First-principles data

DFT (r2SCAN) gives tetragonal aluminium sulfide a static dielectric constant of 10.5.

hybrid DFT (HSE06) predicts that hexagonal erbium trihydride has a undoped Seebeck coefficient (a, 300 K) of 15 μV/K, a undoped Seebeck coefficient (a, 600 K) of 10 μV/K, a undoped Seebeck coefficient (a, 900 K) of 9 μV/K, a undoped Seebeck coefficient (c, 300 K) of 67 μV/K, a undoped Seebeck coefficient (c, 600 K) of 47 μV/K and a undoped Seebeck coefficient (c, 900 K) of 41 μV/K.

DFT (r2SCAN) predicts that orthopyroxene magnesium metagermanate has an electronic permittivity of 3.09, an ionic permittivity of 4.67, a refractive index of 1.76, a birefringence of 0.017, a reflectance below the gap of 0.075 and an electronic polarisability of 5.52 Å³ per formula unit. Experiment gives MgGeO3 (phase not stated) a refractive index of 1.741 (at 589 nm, least principal value).

r2SCAN+SOC predicts that Nd2BiN (P4/nmm, #129) (remark: The undoped crystal's own electrons and holes change the coefficient by 10 μV/K or more up to 10²⁰ per cm³ at 300 K, up to 10²¹ at 600 K and up to 10²¹ at 900 K, and the second set's often at heavier doping and lower temperature too. Those values, of which some even have their sign reversed, hang on the overlap, and on giving electrons and holes the same relaxation time. r2SCAN can close a real gap. In the DFT code and without spin-orbit coupling, HSE06 gives these bands no gap) has a undoped conductivity over relaxation time (300 K) of 26 ×10¹⁸ per Ω m s, a undoped conductivity over relaxation time (600 K) of 28 ×10¹⁸ per Ω m s and a undoped conductivity over relaxation time (900 K) of 33 ×10¹⁸ per Ω m s.

DFT (r2SCAN) gives Zn2Ge2As3P (C2) (remark: signs depend on the cell's orientation) a piezoelectric strain coefficient (d14) of -1.9 pC/N, a piezoelectric strain coefficient (d16) of 1.8 pC/N, a piezoelectric strain coefficient (d21) of 0.7 pC/N, a piezoelectric strain coefficient (d22) of 0.0 pC/N, a piezoelectric strain coefficient (d23) of -0.2 pC/N and a piezoelectric strain coefficient (d25) of -1.4 pC/N.

r2SCAN+rVV10 gives Bi2Sn2Te5 (P-3m1, #164) a vibrational free energy (50 K) of 14 meV/atom, a vibrational free energy (100 K) of 4 meV/atom, a vibrational free energy (200 K) of -30 meV/atom, a vibrational free energy (298 K) of -76 meV/atom, a vibrational free energy (600 K) of -262 meV/atom and a vibrational free energy (1000 K) of -569 meV/atom.

r2SCAN+U gives Mn4OF6 (P42/nmc) a rms displacement along one axis at 298 K (Mn) of 0.088 Å, a rms displacement along one axis at 298 K (O) of 0.084 Å and a rms displacement along one axis at 298 K (F) of 0.109 Å.

DFT (r2SCAN) gives Sn5O(PO4)6 (R-3, #148) an electronic permittivity of 2.58, an ionic permittivity of 5.33, a refractive index of 1.61, a birefringence of 0.032, a reflectance below the gap of 0.054 and an electronic polarisability of 44.2 Å³ per formula unit.

r2SCAN+rVV10 predicts that ZnIn2SnSb4 (I-42m, #121) (T/K = 300) has a frequency below which heat is carried (50%) of 30 cm-1 and a frequency below which heat is carried (90%) of 69 cm-1.

r2SCAN+SOC predicts that hole transport in BaLa2Se4 (I-42d, #122) has a Seebeck coefficient at 900 K (doping 1e+18 per cm³) of 742 μV/K, a Seebeck coefficient at 900 K (doping 1e+19 per cm³) of 544 μV/K, a Seebeck coefficient at 900 K (doping 1e+20 per cm³) of 348 μV/K and a Seebeck coefficient at 900 K (doping 1e+21 per cm³) of 159 μV/K.

DFT (r2SCAN) gives MgAl2TeO6 (C2/c) an electron Frohlich coupling of 3.15, an electron polaron binding of 239 meV, an electron polaron mass of 2.8 m_e, a hole Frohlich coupling of 4.66, a hole polaron binding of 361 meV and a mean longitudinal polar phonon of 73 meV.

HSE06+SOC predicts that mobile electrons in beta-cristobalite silica (Fd-3m, #227) has a highest power factor over relaxation time (300 K) of 3.3 ×10¹⁰ W/(m K² s), a highest power factor over relaxation time (600 K) of 9.1 ×10¹⁰ W/(m K² s) and a highest power factor over relaxation time (900 K) of 17 ×10¹⁰ W/(m K² s).

r2SCAN+SOC predicts that NiPt2Se6 (C2/m, #12) (remark: The undoped crystal's own electrons and holes change the coefficient by 10 μV/K or more up to 10²⁰ per cm³ at 300 K, up to 10²⁰ at 600 K and up to 10²¹ at 900 K, and the second set's often at heavier doping and lower temperature too. Those values, of which some even have their sign reversed, hang on the overlap, and on giving electrons and holes the same relaxation time. r2SCAN can close a real gap. HSE06 gives these bands a gap of 0.11 eV) has a undoped conductivity over relaxation time (third, 300 K) of 9.7 ×10¹⁸ per Ω m s, a undoped conductivity over relaxation time (third, 600 K) of 15 ×10¹⁸ per Ω m s and a undoped conductivity over relaxation time (third, 900 K) of 19 ×10¹⁸ per Ω m s.

r2SCAN+rVV10 gives Bi6WO12 (R-3, #148) a thermal pressure at 300 K (a) of 1.7 MPa/K, a thermal pressure at 300 K (b) of 1.7 MPa/K and a thermal pressure at 300 K (c) of 3.2 MPa/K.

r2SCAN+U predicts that BaNiMo2O8 (R-3) (remark: without LO-TO splitting) has a highest zone-center phonon of 907 cm⁻¹.

r2SCAN+SOC gives Sr2Cu2O5 (Pbam, #55) (remark: The undoped crystal's own electrons and holes change the coefficient by 10 μV/K or more up to 10²¹ per cm³ at 300 K, up to 10²¹ at 600 K and up to 10²¹ at 900 K, and the second set's often at heavier doping and lower temperature too. Those values, of which some even have their sign reversed, hang on the overlap, and on giving electrons and holes the same relaxation time. r2SCAN can close a real gap. HSE06 gives these bands a gap of 0.29 eV) a undoped conductivity over relaxation time (c, 300 K) of 93 ×10¹⁸ per Ω m s, a undoped conductivity over relaxation time (c, 600 K) of 120 ×10¹⁸ per Ω m s and a undoped conductivity over relaxation time (c, 900 K) of 140 ×10¹⁸ per Ω m s.